Simulation summary

In7 Te1 (Fm-3m, No. 225)
functional: DFT-r2SCAN
ΔEf: -0.02 eV per atom

Ag2 As4 Hg1 Se12 Tl2 Zn3 (P1, No. 1)
functional: DFT-r2SCAN
ΔEf: -0.35 eV per atom

Cs3 Pb2 Rb1 Si2 (I-4c2, No. 120)
functional: DFT-HSE06
ΔEf: -0.15 eV per atom

Cs1 Cu1 F3 (I4/mcm, No. 140)
functional: r2SCAN+U
ΔEf: -2.38 eV per atom

Cd6 Pt6 Rb1 (Immm, No. 71)
functional: DFT-r2SCAN
ΔEf: -0.36 eV per atom

CuZnTiO4 (Imma)
functional: r2SCAN+U
ΔEf: -2.12 eV per atom

In3 Li3 Ni4 Pb1 Ti1 Zr3 (Cm, No. 8)
functional: DFT-HSE06
ΔEf: -0.42 eV per atom

Ag3Cu5O4 (C2/m)
functional: r2SCAN+U
ΔEf: -0.45 eV per atom

As4 Ga3 In1 (P-43m, No. 215)
functional: DFT-r2SCAN
ΔEf: -0.42 eV per atom

AgCu5O3 (P-3m1)
functional: r2SCANh
ΔEf: -0.48 eV per atom

Dy1 Ni3 O1 P3 Th1 (P4/nmm, No. 129)
functional: DFT-r2SCAN
ΔEf: -1.63 eV per atom

As2 Ge3 Si4 Zn1 (I-4m2, No. 119)
functional: DFT-r2SCAN
ΔEf: -0.08 eV per atom

Ga4 In6 Te25 (I-4, No. 82)
functional: r2SCAN+rVV10
ΔEf: -0.29 eV per atom

B1 Ru1 (I4_1md, No. 109)
functional: DFT-r2SCAN
ΔEf: -0.28 eV per atom

As1 Cr1 Fe1 O3 Sr2 (P4/nmm, No. 129)
functional: DFT-r2SCAN
ΔEf: -2.16 eV per atom

SrZn2Al2Ge2 (P-3m1)
functional: DFT-r2SCAN
ΔEf: -0.21 eV per atom

Co1 Li5 N4 (P4/m, No. 83)
functional: DFT-r2SCAN
ΔEf: -0.28 eV per atom

La3 Lu5 Pd4 (Pmm2, No. 25)
functional: DFT-r2SCAN
ΔEf: -0.59 eV per atom

Ga2Sn2O7 (I4/m)
functional: DFT-r2SCAN
ΔEf: -1.95 eV per atom

Al1 O6 Si1 Ti1 Tl1 (I4_1/a, No. 88)
functional: r2SCAN+U
ΔEf: -2.89 eV per atom

Cu1 Fe1 Se2 (P-42m, No. 111)
functional: DFT-r2SCAN
ΔEf: -0.39 eV per atom

B4 Nb3 O16 Ta1 (P-4m2, No. 115)
functional: DFT-HSE06
ΔEf: -2.70 eV per atom

TiCuAu3 (Cm)
functional: DFT-r2SCAN
ΔEf: -0.27 eV per atom

tetragonal BiOI (P4/nmm)
functional: r2SCAN+rVV10
ΔEf: -1.10 eV per atom

Ga1 In1 Pb3 Tl1 (Pmmn, No. 59)
functional: DFT-r2SCAN
ΔEf: 0.03 eV per atom

F2 H1 K1 Mg1 (P2/m, No. 10)
functional: r2SCAN+rVV10
ΔEf: -2.53 eV per atom

B3 O12 Pa1 Ta2 (P-1, No. 2)
functional: DFT-r2SCAN
ΔEf: -3.01 eV per atom

As2 Be8 Ge1 Se7 Si2 (Pmn2_1, No. 31)
functional: DFT-r2SCAN
ΔEf: -0.69 eV per atom

LuCu (Pm-3m)
functional: r2SCAN+rVV10
ΔEf: -0.28 eV per atom

As6 K1 Na1 Si3 Sn1 (P-1, No. 2)
functional: DFT-r2SCAN
ΔEf: -0.31 eV per atom

Ga12 H1 O18 (Cm, No. 8)
functional: DFT-r2SCAN
ΔEf: -1.96 eV per atom

Ge1 Li2 Ni1 O4 (C2/m, No. 12)
functional: DFT-HSE06
ΔEf: -1.87 eV per atom